DFT results

Compound, Symmetry, System, Method, Remark, Result
Ba2IrZnN, "P4/mmm, #123", -, MS0, -, atomic volume 25.2 A^3/atom
Fe7Al2, "P-3m1, #164", +2.4% biaxial strain in the (0001) plane, DFT (r2SCAN), -, strain along the (0001) plane normal -0.677 %
Hf4SnC2As, "P-6m2, #187", -, DFT-PBEsol, -, lowest q = 0 optical phonon frequency ν_opt (minus sign if imaginary) 66.91 1/cm; e-ph resistivity at 300 K (I ∥ ab) 13.13 uOhm cm; ρ_ph(300 K) along c 52.42 uOhm cm; EPC constant λ 0.182; electron mean free path at 300 K 15.60 nm
Sc4GeO8, "C2/m, #12", -, r²SCAN+D3(BJ), doubtful: it includes the strain energy of another functional's geometry, heat of formation -3.32 eV atom⁻¹
MgZrIrGa, "F-43m, #216", -, DFT-PBEsol, doubtful, total (electronic + ionic) dielectric constant 36.1
wurtzite-derived Mg2PN3, -, -1% uniaxial strain along [001], DFT (r2SCAN), -, strain-induced change in total energy 0.523 meV per atom; tension-positive uniaxial stress -1.566 GPa
CaFe2S4, "I4/m, #87", -, evGW0@r²SCAN, -, calculated lowest direct band-gap energy E_dir 3.579 eV
SnB2TiS6, R-3, "+1% biaxial strain in the (0001) plane, other dimensions held", PET-OMat-S (machine-learned potential), without LO-TO splitting, highest phonon wavenumber at q = 0 (without LO–TO splitting) 786 1/cm
PtIrCu2, "Fm-3m, #225", -, MACE-MPA-0 (machine-learned potential), -, heat of formation 0.13 eV atom⁻¹
TiSi (titanium monosilicide), "P4/mmm, #123", -, rev-vdW-DF2, -, DOS near E_F (about ±0.2 eV) 0.505 states/eV per atom; Fermi-surface average of v_F 4.959 10⁵ m/s
A15 Nb3Ir, -, "+1% biaxial strain in the (001) plane, other dimensions held", MACE-MPA-0 (machine-learned potential), -, lowest q = 0 optical phonon frequency ν_opt (minus sign if imaginary) 69.61 1/cm
CoPd5, "P-62m, #189", -, DFT (LDA), -, atomic volume 13.7 A^3/atom
Zn6Te5S, "Cm, #8", -, r²SCAN+D3(BJ), -, ρ 5.488 g/cm^3; nearest-neighbor distance averaged over all atoms 2.521 Å; cell parameter a 7.285 Å; unit-cell parameter b 12.62 Å; cell parameter along the c axis 7.407 Å; conventional-cell β 109.2 °
HP3-silicon disulfide, -, -, DFT (r2SCAN), -, calculated bandgap 3.55 eV
MgZnAl, "Cmcm, #63", -, DFT-PBEsol, -, heat of formation -0.02 eV atom⁻¹
Ru7Al2, P-3m1, -, DFT-PBEsol, -, DOS near E_F (about ±0.2 eV) 0.949 states/eV per atom; DOS spin polarization near E_F -14.34 %; modulus of rigidity (Hill average) 84.99 GPa; VRH Young's modulus 230.4 GPa; C11 441.4 GPa; C12 212.5 GPa